DFT results

DFT-PBEsol run on aminated monoclinic HfO2(001), with 3.8 bridging NH2 and 3.8 bridging OH per nm², band of the N-H stretch of NH bonded to three Hf (one mode per cell) at the reacting site after the step N-H* + HfCl4 → N-HfCl3* + HCl, 1.1 nm² cell (remark: not checked against measurements; the product may have lower forms; rough, from few k-points) finished: IR intensity per cell summed over both in-plane directions = 35 km/mol
rev-vdW-DF2 run on (0001) face of beta-Si3N4 carrying 6.0 NH2 sites and 6.0 NH sites per nm², band of the scissor of NH2 bonded to Hf (mixed with the scissor of NH2 bonded to Hf and Si; 3 modes per cell) at the reacting site before the step N-H* + N-Hf(NH2)3* → (N)2Hf(NH2)2* + NH3 (earlier: HfCl4 binds at N-H and loses Cl as HCl, then NH3 replaces the grafted group's Cl with NH2, releasing HCl (three times)), cell covering 1.5 square nanometres (remark: not checked against measurements) finished: absolute IR intensity A per cell (E-field perpendicular to the surface) = 23 km/mol
rev-vdW-DF2 run on α-cristobalite SiO2(101) with a single-silanol density of 4.9 nm⁻², band of the Hf-N stretch of N bonded to two C and Hf (mixed with the rock of CH3 bonded to C; the highest in wavenumber of 3 such; one mode per cell) at the reacting site after the step O-H* + Hf(NEtMe)4 → O-Hf(NEtMe)3* + HNEtMe, cell covering 1.6 square nanometres (remark: not checked against measurements; the product may have lower forms) finished: absolute IR intensity A per cell (E-field perpendicular to the surface) = 1.7 km/mol
r2SCAN+rVV10 run on amorphous InGaZnO4 with 6.9 OH per nm², band of the bend of OH bonded to Ga and In (the highest in wavenumber of 3 such; one mode per cell) at the reacting site before the step O-H* + AlMe3 → O-AlMe2* + CH4, 1.2 nm² cell (remark: not checked against measurements; one small patch, and a learned potential made the glass) finished: absolute IR intensity A per cell (E-field perpendicular to the surface) = 8.2 km/mol
DFT-PBEsol run on (110)-oriented silicon with hydrogen surface termination outside the reaction site, band of the Si-H stretch of SiH bonded to three Si (the higher in wavenumber of 2 such; one mode per cell) at the reacting site after the step SiH3CH3(g) → SiH3* + CH3* (at two bonded surface atoms (bare Si and bare Si)), cell covering 1.3 square nanometres (remark: not checked against measurements; the product may have lower forms; rough, from few k-points) finished: IR intensity per cell summed over both in-plane directions = 64 km/mol
DFT-PBEsol run on pristine Ru(0001), band of the in-plane vibration of H bonded to three Ru (the lower in wavenumber of 2 such; one mode per cell) at the reacting site after the step OMe* → H2C=O* + H* (earlier: OMe is adsorbed alone), cell covering 1.0 square nanometres (remark: not checked against measurements; the product may have lower forms) finished: absolute IR intensity A per cell (E-field perpendicular to the surface) = 0.0 km/mol
DFT-PBEsol run on clean Ge(001)-2×1, band of the Ge-Si stretch of SiH2 bonded to C and Ge (one mode per cell) at the reacting site after the step SiH3CH3(g) → SiH2CH3* + H* (at the two atoms of one dimer (bare Ge and bare Ge)), 2.6 nm² cell (remark: not checked against measurements; the product may have lower forms) finished: absolute IR intensity A per cell (E-field perpendicular to the surface) = 0.0 km/mol
DFT-PBEsol run on dimerized 2×1 (100) surface of Si0.5Ge0.5 with one hydrogen atom chemisorbed on each dimer atom, band of the rock of CH3 bonded to Si (the 3rd highest in wavenumber of 3 such; one mode per cell) at the reacting site after the step Si-H* + SiMe3(NMe2) → Si-SiMe3* + HNMe2, cell covering 1.2 square nanometres (remark: not checked against measurements; one random arrangement of the alloy; the product may have lower forms; rough, from few k-points) finished: IR intensity per cell summed over both in-plane directions = 0.2 km/mol
rev-vdW-DF2 run on pristine Mo(110), band of the in-plane vibration of H bonded to three Mo (mixed with the up-and-down vibration of H bonded to three Mo; the higher in wavenumber of 2 such; one mode per cell) at the reacting site after the step Et* → CH2=CH2* + H* (earlier: Et is adsorbed alone), cell covering 1.1 square nanometres (remark: not checked against measurements; the product may have lower forms) finished: absolute IR intensity A per cell (E-field perpendicular to the surface) = 0.3 km/mol
rev-vdW-DF2 run on bare Rh(111), band of the C-H stretch of CH3 bonded to two Rh (the lower in wavenumber of 2 such; one mode per cell) at the reacting site after the step AlMe3 → AlMe2* + Me*, 1.0 nm² cell (remark: not checked against measurements; the product may have lower forms) finished: absolute IR intensity A per cell (E-field perpendicular to the surface) = 1.0 km/mol